Computed values

Crystal, Case, Method, Remark, Dissociation energy at 0 K [eV]
gas-phase dissociation TaF5(thf)⁺ (in loosely held pieces) → TaF4(thf) + F⁺, thf: tetrahydrofuran, ωB97M-V//ωB97X-D3(BJ), not checked against measurements, 13.52
InH2(NH2)⁻(g) → InH2⁻(g) + NH2(g), -, ωB97M-V//ωB97X-D3(BJ), not checked against measurements, 2.23
the gas-phase dissociation CF2Cl2⁻ (much stretched) → CF2Cl + Cl⁻, -, ωB97M-V//ωB97X-D3(BJ), not checked against measurements, 0.55
gas-phase dissociation InH(OEt)⁺ → In(OEt)⁺ + H, -, ωB97M-V//ωB97X-D3(BJ), not checked against measurements, 2.32
gas-phase dissociation SiCpMe2⁻ → SiMe2 + Cp⁻, -, ωB97M-V//ωB97X-D3(BJ), not checked against measurements, 1.41
breakup of the free negative ion MoF⁻ into atomic molybdenum and F⁻, -, ωB97M-V//ωB97X-D3(BJ), not checked against measurements; a ground state's spin is unsure, 2.40
the gas-phase dissociation TeHI⁺ → TeH + I⁺, -, ωB97M-V//ωB97X-D3(BJ), not checked against measurements, 3.25
the gas-phase dissociation dmamp⁺ (rearranged) → CH2NMe2 + Me2CO⁺, parent molecule: 1-dimethylamino-2-methyl-2-propoxyl radical, ωB97M-V//ωB97X-D3(BJ), not checked against measurements, 4.60